DFT results

| Formula | Symmetry | System | Functional | Remark | Result |
|---|---|---|---|---|---|
| MgPbCdZnTe4 | P2/m | - | MACE-MPA-0 (machine-learned potential) | - | lowest optical phonon at the zone centre (negative if imaginary) -70.88 cm⁻¹ |
| NiAlGe | F-43m | at 16 GPa | GGA-PBEsol | - | lowest optical phonon at the zone centre (negative if imaginary) 258.7 cm⁻¹ |
| NaInTiF6 | P312 | - | GGA-PBEsol | - | lowest optical phonon at the zone centre (negative if imaginary) 48.07 cm⁻¹; mean electronic relative permittivity 2.737; long-wavelength refractive index (mean over directions) 1.654 |
| ordered Ge0.3Si0.7 | R3m | - | MACE-MPA-0 (machine-learned potential) | - | lowest optical phonon at the zone centre (negative if imaginary) 60.61 cm⁻¹ |
| TiRu2 | P-6m2 | - | HSE | - | lowest optical phonon at the zone centre (negative if imaginary) -66.97 cm⁻¹ |
| Mg3Mn2HgS6 | P3m1 | - | MACE-MPA-0 (machine-learned potential) | not the ground state | lowest optical phonon at the zone centre (negative if imaginary) 21.55 cm⁻¹ |
| CuCdI3 | C2/m | - | rVV10 | - | lowest optical phonon at the zone centre (negative if imaginary) 26.09 cm⁻¹ |
| LaOsSi3 | I4mm | - | PET-OMat-S (machine-learned potential) | - | lowest optical phonon at the zone centre (negative if imaginary) 112.4 cm⁻¹ |
| MgCdPt2In2 | P-4m2 | (001) plane strained biaxially by +2%, remaining dimensions unchanged | r²SCAN | - | lowest optical phonon at the zone centre (negative if imaginary) 72.14 cm⁻¹ |
| HgPtCl6 | C2/m | -1.5% uniaxial strain along [001] | MACE-MPA-0+D3(BJ) (machine-learned potential) | - | lowest optical phonon at the zone centre (negative if imaginary) 24.01 cm⁻¹ |
| CoNiAl2 | P4/mmm | - | HSE | - | lowest optical phonon at the zone centre (negative if imaginary) 177.3 cm⁻¹ |
| ordered Cd0.5Zn0.5Rh | Fm-3m | - | HSE | - | lowest optical phonon at the zone centre (negative if imaginary) 162.5 cm⁻¹ |